Compound; Symmetry; System; Theory; Remark; Surface energy [J/m²]
RbK2SnSb3; Cm; (010) surface, 8.6 Å film; hybrid DFT (HSE06); doubtful: it includes the strain energy of another functional's geometry; 0.36
orthorhombic LaSn(001); No. 63; 8.8 Å thick layer; DFT (r2SCAN); -; 0.81
rhombohedral Ca2Pd6Si(0001); No. 166; 10.1 Å thick layer; hybrid DFT (HSE06); doubtful: it includes the strain energy of another functional's geometry; 1.16
Zn5S2SeTe2; R3m; (11-20) surface, 6.0 Å film; N12; doubtful: it includes the strain energy of another functional's geometry; 0.20
orthorhombic ScHfAg(100); No. 62; 9.5 Å thick layer; hybrid DFT (HSE06); doubtful: it includes the strain energy of another functional's geometry; 1.57
HfO2; Pca21; (110) surface, 7.2 Å film; hybrid DFT (HSE06); -; 1.58
MgW4Ir5; P4/mmm; (110) surface, 3.9 Å film; vdW-DF2; doubtful: it includes the strain energy of another functional's geometry; 2.61
tetragonal K2NaNbSe4(100); No. 121; 12.0 Å thick layer; DFT (LDA); doubtful: it includes the strain energy of another functional's geometry; 0.26
Ca4Ag2InGa; R-3m; (11-20) surface, 7.8 Å film; r²SCAN+SOC; doubtful: it includes the strain energy of another functional's geometry; 0.73
monoclinic ordered KTe0.5Se1.5(001); No. 14; 6.3 Å thick layer; DFT (r2SCAN); -; 0.12
monoclinic AuAlS2(110); No. 13; 6.3 Å thick layer; optPBE-vdW; doubtful: it includes the strain energy of another functional's geometry; 0.49
rhombohedral K2Na2HgAs2(0001); No. 166; 9.4 Å thick layer; DFT-PBEsol; -; 0.12